Simulation summary

| compound | symmetry | functional | result |
|---|---|---|---|
| As6 Ce2 Sr3 Zr1 | C2/m, monoclinic | r²SCAN+rVV10 | number of 5d electrons per cerium atom in filled states 2.3; number of 4f electrons per cerium atom in filled states 1.0; centroid of the occupied Ce 4f PDOS (E_VBM = 0) -0.62 eV; number of 4d electrons per zirconium atom in filled states 2.7; number of 4s electrons per arsenic atom in filled states 1.6; centroid of the occupied As 4s PDOS (E_VBM = 0) -9.59 eV |
| Hf12 In3 Mg1 | P4/mmm, tetragonal | r²SCAN | number of 5d electrons per hafnium atom in filled states 3.1; hafnium 5d band centre (filled states only, Fermi level at zero) -1.54 eV; number of 5s electrons per indium atom in filled states 1.0; indium 5s band centre (filled states only, Fermi level at zero) -6.56 eV; number of 5p electrons per indium atom in filled states 2.5; indium 5p band centre (filled states only, Fermi level at zero) -2.75 eV |
| La4 Ru2 Zn3 | C2/m, monoclinic | r²SCAN | number of 3d electrons per zinc atom in filled states 9.9; zinc 3d band centre (filled states only, Fermi level at zero) -7.18 eV |
| La2Ni3RhAs4 | P-4m2 | r²SCAN | number of 5d electrons per lanthanum atom in filled states 2.3; number of 4f electrons per lanthanum atom in filled states 0.2; lanthanum 4f band centre (filled states only, Fermi level at zero) -2.09 eV; number of 3d electrons per nickel atom in filled states 8.8; nickel 3d band centre (filled states only, Fermi level at zero) -2.34 eV; number of 4d electrons per rhodium atom in filled states 8.3 |
| Fe1 Mg1 O14 P4 V1 | P1, triclinic | r²SCAN+U | number of 2p electrons per oxygen atom in filled states 5.1; centroid of the occupied O 2p PDOS (E_VBM = 0) -4.64 eV |
| C₂₁H₁₄INO₂S | P1̄, triclinic | r²SCAN+rVV10 | number of 2p electrons per carbon atom in filled states 2.8; centroid of the occupied C 2p PDOS (E_VBM = 0) -4.73 eV; number of 1s electrons per hydrogen atom in filled states 0.7; centroid of the occupied H 1s PDOS (E_VBM = 0) -5.73 eV; number of 2p electrons per oxygen atom in filled states 4.8; centroid of the occupied O 2p PDOS (E_VBM = 0) -3.95 eV |
| Ge1 Pt5 | C2/m, monoclinic | r²SCAN | number of 5d electrons per platinum atom in filled states 9.0; platinum 5d band centre (filled states only, Fermi level at zero) -3.31 eV; number of 4s electrons per germanium atom in filled states 1.4; germanium 4s band centre (filled states only, Fermi level at zero) -10.08 eV; number of 4p electrons per germanium atom in filled states 2.7; germanium 4p band centre (filled states only, Fermi level at zero) -5.37 eV |
| InGa2Sn4 | Cmmm | r²SCAN | number of 5s electrons per indium atom in filled states 1.5; indium 5s band centre (filled states only, Fermi level at zero) -4.34 eV; number of 5p electrons per indium atom in filled states 1.5; indium 5p band centre (filled states only, Fermi level at zero) -3.68 eV; number of 4s electrons per gallium atom in filled states 1.2; gallium 4s band centre (filled states only, Fermi level at zero) -6.08 eV |
| Bi2 Ca1 Mg1 | P4/nmm, tetragonal | r²SCAN+rVV10 | number of 6s electrons per bismuth atom in filled states 1.9; bismuth 6s band centre (filled states only, Fermi level at zero) -10.87 eV; number of 6p electrons per bismuth atom in filled states 4.2; bismuth 6p band centre (filled states only, Fermi level at zero) -2.41 eV |
| O12 Ru3 Tl2 U1 | P1, triclinic | r²SCAN | number of 5f electrons per uranium atom in filled states 2.5; uranium 5f band centre (filled states only, Fermi level at zero) -2.60 eV; number of 4d electrons per ruthenium atom in filled states 5.5; ruthenium 4d band centre (filled states only, Fermi level at zero) -4.50 eV; number of 2p electrons per oxygen atom in filled states 4.7; oxygen 2p band centre (filled states only, Fermi level at zero) -3.44 eV |
| Y8PSe4S3 | R-3m | r²SCAN | number of 4d electrons per yttrium atom in filled states 2.2; number of 3p electrons per phosphorus atom in filled states 3.9; phosphorus 3p band centre (filled states only, Fermi level at zero) -3.72 eV; number of 4p electrons per selenium atom in filled states 4.7; selenium 4p band centre (filled states only, Fermi level at zero) -4.85 eV; number of 3p electrons per sulfur atom in filled states 4.6 |
| Pd8Ga2Si | C2/m | r²SCAN | number of 4d electrons per palladium atom in filled states 9.3; palladium 4d band centre (filled states only, Fermi level at zero) -2.91 eV; number of 4s electrons per gallium atom in filled states 1.2; gallium 4s band centre (filled states only, Fermi level at zero) -7.03 eV; number of 4p electrons per gallium atom in filled states 2.0; gallium 4p band centre (filled states only, Fermi level at zero) -3.77 eV |
| Na3 O5 Re1 | P3₁21, trigonal | r²SCAN | number of 5d electrons per rhenium atom in filled states 3.8; centroid of the occupied Re 5d PDOS (E_VBM = 0) -4.94 eV; number of 2p electrons per oxygen atom in filled states 4.9; centroid of the occupied O 2p PDOS (E_VBM = 0) -2.31 eV |
| Ba4 Ca1 O12 Sn3 | Im3̄m, cubic | r²SCAN | number of 5p electrons per barium atom in filled states 5.9; barium 5p band centre (filled states only, Fermi level at zero) -10.46 eV; number of 5s electrons per tin atom in filled states 0.6; tin 5s band centre (filled states only, Fermi level at zero) -6.03 eV; number of 5p electrons per tin atom in filled states 0.9; tin 5p band centre (filled states only, Fermi level at zero) -3.36 eV |
| La5IrGe2 | Pbam | r²SCAN | number of 5d electrons per lanthanum atom in filled states 2.1; lanthanum 5d band centre (filled states only, Fermi level at zero) -1.81 eV; number of 4f electrons per lanthanum atom in filled states 0.2; lanthanum 4f band centre (filled states only, Fermi level at zero) -1.57 eV; number of 5d electrons per iridium atom in filled states 7.9; iridium 5d band centre (filled states only, Fermi level at zero) -2.88 eV |
| Mo2NiPd6 | Fmmm | r²SCAN | number of 4d electrons per molybdenum atom in filled states 5.1; molybdenum 4d band centre (filled states only, Fermi level at zero) -2.79 eV; number of 3d electrons per nickel atom in filled states 8.8; nickel 3d band centre (filled states only, Fermi level at zero) -1.76 eV; number of 4d electrons per palladium atom in filled states 9.2; palladium 4d band centre (filled states only, Fermi level at zero) -3.26 eV |
| NpH₃CPO₅ | P1̄, triclinic | r²SCAN+rVV10 | number of 6d electrons per neptunium atom in filled states 1.6; centroid of the occupied Np 6d PDOS (E_VBM = 0) -4.11 eV; number of 5f electrons per neptunium atom in filled states 3.7; centroid of the occupied Np 5f PDOS (E_VBM = 0) -1.84 eV; number of 1s electrons per hydrogen atom in filled states 0.6; centroid of the occupied H 1s PDOS (E_VBM = 0) -4.42 eV |
| Cl2 S2 U1 | C2/m, monoclinic | r²SCAN+rVV10 | number of 6d electrons per uranium atom in filled states 2.2; number of 5f electrons per uranium atom in filled states 2.9; centroid of the occupied U 5f PDOS (E_VBM = 0) -0.61 eV; number of 3p electrons per sulfur atom in filled states 4.1; centroid of the occupied S 3p PDOS (E_VBM = 0) -3.12 eV; number of 3p electrons per chlorine atom in filled states 5.3 |
| Bi1 Cs1 Mg1 Po3 | P2₁/m, monoclinic | r²SCAN+rVV10 | number of 5p electrons per cesium atom in filled states 6.0; centroid of the occupied Cs 5p PDOS (E_VBM = 0) -8.64 eV; number of 6s electrons per bismuth atom in filled states 2.0; centroid of the occupied Bi 6s PDOS (E_VBM = 0) -10.25 eV; number of 6p electrons per bismuth atom in filled states 2.6; centroid of the occupied Bi 6p PDOS (E_VBM = 0) -2.72 eV |
| C₇H₇ClN₄ | P2₁/c, monoclinic | r²SCAN+rVV10 | number of 3p electrons per chlorine atom in filled states 5.8; centroid of the occupied Cl 3p PDOS (E_VBM = 0) -0.22 eV |
| C1 Ga1 Ti1 V1 | P3̄m1, trigonal | r²SCAN | number of 3d electrons per titanium atom in filled states 2.8; titanium 3d band centre (filled states only, Fermi level at zero) -2.41 eV; number of 3d electrons per vanadium atom in filled states 3.9; vanadium 3d band centre (filled states only, Fermi level at zero) -2.51 eV; number of 4s electrons per gallium atom in filled states 1.2; gallium 4s band centre (filled states only, Fermi level at zero) -6.20 eV |
| SnBi | I-4m2 | r²SCAN+rVV10 | number of 6p electrons per bismuth atom in filled states 3.1; bismuth 6p band centre (filled states only, Fermi level at zero) -2.88 eV |
| Y1 Zn2 | Fd3̄m, cubic | r²SCAN | number of 4d electrons per yttrium atom in filled states 2.7; yttrium 4d band centre (filled states only, Fermi level at zero) -1.91 eV; number of 3d electrons per zinc atom in filled states 10; zinc 3d band centre (filled states only, Fermi level at zero) -7.36 eV |
| Fe3 Sc2 W1 | P6₃/mmc, hexagonal | r²SCAN | number of 3d electrons per scandium atom in filled states 1.9; scandium 3d band centre (filled states only, Fermi level at zero) -1.80 eV; number of 5d electrons per tungsten atom in filled states 5.3; tungsten 5d band centre (filled states only, Fermi level at zero) -2.28 eV; number of 3d electrons per iron atom in filled states 6.8; iron 3d band centre (filled states only, Fermi level at zero) -2.37 eV |